First-principles data

## GaAs, tin atom occupying an arsenic lattice site, charge +1, 2 unpaired electrons
r2SCAN meta-GGA results
remark: rough, as its electronic state depends on the k-points
Sn off-site displacement Δr: 0.02 angstrom